Computed values

Cs3AsS3 (R3m)
functional: TASK
effective mass of electrons: 0.74 mₑ

hexagonal TlY2RbS4 (#187)
functional: DFT-HSE06
remark: doubtful
effective mass of electrons: 1.69 mₑ